Crystal & Space group & Case & Method & Remark & Result \\
\hline
tetragonal BeTeO$_4$ & I$\bar{4}$, No. 82 & - & DFT (PBEsol) & - & computed band gap 2.7 eV \\
orthorhombic In$_2$GaAlSb$_4$ & Pmm2, No. 25 & under uniaxial strain of -1.5% in the [010] direction & DFT (PBEsol) & - & energy relative to the unstrained cell 1.570 meV/atom; uniaxial stress, positive in tension -1.026 GPa \\
monoclinic GaAlBP$_3$ & Cm, No. 8 & - & rev-vdW-DF2 & - & volume 17 Å³ per atom \\
orthorhombic Ga$_4$P$_3$As & Amm2, No. 38 & under uniaxial strain of +0.75% in the [100] direction & DFT (PBEsol) & doubtful & mean electronic relative permittivity 11.32; long-wavelength refractive index (mean over directions) 3.365 \\
half-Heusler ZrCoSb & F-43m & - & DFT (PBE) & without LO-TO splitting & highest zone-center phonon 228 cm⁻¹ \\
fluorite-type SiO$_2$ & - & - & non-SCC DFTB (tight binding) & - & energy relative to the P212121 structure 1594 meV/atom \\
monoclinic ZnSiO$_3$ & C2/m, No. 12 & - & DFT-LDA & doubtful & hole mass (harmonic mean over directions) 1.855 m_e \\
monoclinic Hf$_2$Ti$_2$VSi$_3$ & Pm, No. 6 & (010) plane strained biaxially by -0.75% & DFT (PBE) & - & lattice constant a 5.171 Å; lattice constant b 3.734 Å; lattice constant c 6.811 Å; density 7.427 g/cm³; mean distance to the nearest neighbour 2.546 Å; shortest distance from Hf to its first shell of neighbours 2.657 Å \\
La2SnN2S2 & P-6m2 & - & DFT (PBEsol) & doubtful: it includes the strain energy of another functional's geometry & formation energy -1.0 eV per atom \\
tetragonal ScHF$_2$ & P4/mmm, No. 123 & - & DFT-LDA & - & static dielectric constant 9 \\
Rb2ThF6 & P-62m & - & SevenNet-0 (machine-learned potential) & - & shear modulus (Hill average) 17.12 GPa; Young's modulus (Hill average) 45.14 GPa; elastic constant C11 61.75 GPa; elastic constant C12 32.34 GPa; elastic constant C13 20.54 GPa; elastic constant C33 107.1 GPa \\
trigonal PtCuSn$_2$ & P$\bar{3}$m1, No. 164 & - & DFT-LDA & - & formation energy -0.4 eV per atom \\